Calculated properties

crystal  system  method  remark  result
pristine TiN(100)  surface Ti atom (bonded to 5 N, and to C of the adsorbate; 0.1 Å above the adsorbate-free surface's top heavy atom) beside the adsorbed product of the step GaEt3 → GaEt2* + Et*, surface coverage 0.86 nm⁻²  PBEsol ΔSCF on r2SCAN+rVV10 geometries  its lab check passed, but had no case like this; the product may have lower forms  binding energy offset of the titanium 2p3/2 photoemission peak from the substrate's own peak 0.22 eV
bare C54-phase TiSi2(001)  surface Ti atom (bonded to 8 Si, and to Si and Br of the adsorbate; level with the adsorbate-free surface's top heavy atom; one of 2 alike) beside reacted SiBr4 (split into Br2Si (on Si and Ti) and 2 × Br (on Ti)), surface coverage 0.64 nm⁻²  PBEsol ΔSCF on r2SCAN+rVV10 geometries  its lab check passed, but had no case like this; the thin slab distorts; the surface is metastable, as it has a lower form; other products may be lower  binding energy offset of the titanium 2p3/2 photoemission peak from the substrate's own peak 0.41 eV
adsorbate-free W (110) facet  Ti atom (in Cl2Ti; bonded to 2 Cl, and to 4 W of the surface) of the adsorbed product of the step TiCl3* → TiCl2* + Cl* (earlier: TiCl4 dissociates at its bond to Cl), surface coverage 0.88 nm⁻²  RPBE ΔSCF on r2SCAN+rVV10 geometries  not checked against measurements; the product may have lower forms; less sure for a transition metal in a compound  Ti 2p3/2 BE shift from Ti with 4 bonded Cl neighbors in TiCl4 vapor (WF of the adsorbate-free surface added) -5.96 eV
clean β-Ga2O3(010) slab  Ti atom (in Cl3Ti; bonded to 3 Cl, and to 2 O of the surface) of the adsorbed product of the step TiCl4 → TiCl3* + Cl*, surface coverage 0.73 nm⁻²  PBEsol ΔSCF on r2SCAN+rVV10 geometries  not checked against measurements; the surface is metastable, as it has a lower form; the product may have lower forms; less sure, as electrons probably drifted into a level that the hole pulls down; less sure for a transition metal in a compound  Ti 2p3/2 chemical shift referenced to the titanium atom bonded to 4 Cl in the free TiCl4 molecule -1.23 eV
hydroxylated anatase TiO2(001), with 4.7 terminal OH per nm²  Ti atom (in Br2Ti; bonded to 2 Br, and to 2 O of the surface) of the adsorbed product of the step O-H* + O-TiBr3* → (O)2TiBr2* + HBr (earlier: TiBr4 binds at O-H and loses Br as HBr), coverage 0.78 per nm²  r2SCAN ΔSCF on r2SCAN+rVV10 geometries  its lab check passed, but had no case like this; the real surface's full reconstruction is left out; the product may have lower forms; less sure for a transition metal in a compound  binding energy offset of the titanium 2p3/2 photoemission peak from the substrate's own peak -0.61 eV; Ti 2p3/2 initial-state shift vs. the substrate line -0.83 eV; screening component of the substrate-referenced titanium 2p3/2 binding-energy shift 0.22 eV
adsorbate-free Mo (110) facet  Ti atom (bonded to 4 I, and to 4 Mo of the surface) of intact adsorbed TiI4, surface coverage 0.89 nm⁻²  r2SCAN ΔSCF on r2SCAN+rVV10 geometries  not checked against measurements; partly dissociated, with a bond stretched by over 18%; at best metastable, as a reacted form is lower; less sure for a transition metal in a compound  core-level Ti 2p3/2 binding-energy shift (relative to Ti bonded to 4 I in gaseous titanium tetraiodide, after adding the adsorbate-free surface's work function) -4.67 eV; initial-state part of the Ti 2p3/2 shift (relative to Ti bonded to 4 I in gaseous titanium tetraiodide, after adding the adsorbate-free surface's work function) -1.96 eV; final-state (screening) part of the Ti 2p3/2 shift (relative to Ti bonded to 4 I in gaseous titanium tetraiodide, after adding the adsorbate-free surface's work function) -2.71 eV
bare monoclinic-phase ZrO2 (-111) substrate  Ti atom (in Cl3Ti; bonded to 3 Cl, and to 2 O of the surface) of the adsorbed product of the step TiCl3* → TiCl2* + Cl* (earlier: TiCl4 dissociates at its bond to Cl), surface coverage 0.75 nm⁻²  r2SCAN ΔSCF on r2SCAN+rVV10 geometries  not checked against measurements; the product may have lower forms; less sure, as electrons probably drifted into a level that the hole pulls down; less sure for a transition metal in a compound  Ti 2p3/2 chemical shift referenced to the titanium atom bonded to 4 Cl in the free TiCl4 molecule -2.11 eV; final-state term of ΔBE(Ti 2p3/2) vs. gas-phase TiCl4 (reference Ti bonded to 4 Cl) -1.30 eV
Ru(0001)-p(2×2)-O (θ = 1/4, hcp sites)  Ti atom (bonded to 4 Br, and to O and 2 Ru of the surface) of intact adsorbed TiBr4, surface coverage 0.99 nm⁻²  PBEsol ΔSCF on r2SCAN+rVV10 geometries  not checked against measurements; partly dissociated, with a bond stretched by over 18%; at best metastable, as a reacted form is lower; a bond of the surface opens; less sure for a transition metal in a compound  Ti 2p3/2 BE shift from Ti with 4 bonded Br neighbors in TiBr4 vapor (WF of the adsorbate-free surface added) -3.27 eV
hydroxylated MgO(111) substrate with 13.1 × 10¹⁴ bridging OH groups/cm²  Ti atom (in Cl3Ti; bonded to 3 Cl, and to 3 O of the surface) of the adsorbed product of the step O-H* + TiCl4 → O-TiCl3* + HCl, surface coverage 1.09 nm⁻²  PBEsol ΔSCF on r2SCAN+rVV10 geometries  not checked against measurements; the product may have lower forms; less sure, as electrons probably drifted into a level that the hole pulls down; less sure for a transition metal in a compound  Ti 2p3/2 chemical shift referenced to the titanium atom bonded to 4 Cl in the free TiCl4 molecule -4.57 eV